Formula	Case	Theory	Remark	Result
a-Ga-Zn-O (cation ratio Ga:Zn = 2:1)	Ga atom (bonded to 4 O and 1 H; to 5 O without the defect; 1.95 Å from the defect) at an O vacancy holding one H (charge +1; as H on metal; the missing O was bonded to 3 Ga; nearest metals Ga at 1.7 Å, Ga at 2.1 Å, Ga at 3.0 Å, Ga at 3.0 Å and Zn at 3.1 Å)	r²SCAN	such values missed their lab check; a learned potential made the glass	⁷¹Ga C_Q 30.4 MHz; quadrupolar asymmetry 0.70
a-In-Ga-O (cation ratio In:Ga = 1:5)	Ga atom (bonded to 4 O; 3.49 Å from the defect) at interstitial H (charge -1; as a hydroxyl; nearest metals Ga at 2.4 Å, In at 2.6 Å, Ga at 2.6 Å, Ga at 2.9 Å and In at 3.2 Å)	HSE06 on r2SCAN geometries	such values missed their lab check; a learned potential made the glass; metals trap two of the electrons, and in HSE06 such forms are almost never as stable as charge +1; includes a lasting rearrangement of the glass; the sign means little, as η is near 1	⁷¹Ga C_Q 12.3 MHz
a-InGaZnO (In:Ga:Zn = 3:2:1)	Ga atom (bonded to 4 O; 3.36 Å from the defect) at interstitial H (charge -1; as H on metal; nearest metals Ga at 1.7 Å, Zn at 1.7 Å, Ga at 2.4 Å, In at 2.9 Å and In at 2.9 Å)	LAK on r2SCAN geometries	such values missed their lab check; a learned potential made the glass; usually not the lowest form at this charge	⁷¹Ga C_Q 15.9 MHz
glassy Ga2O3	Ga atom (bonded to 5 O; 3.60 Å from the defect) at an O vacancy (charge 0; the missing O was bonded to 3 Ga; nearest metals Ga at 1.6 Å, Ga at 1.7 Å, Ga at 1.8 Å, Ga at 3.2 Å and Ga at 3.4 Å)	HSE06 on r2SCAN geometries	such values missed their lab check; a learned potential made the glass	⁷¹Ga C_Q -13.6 MHz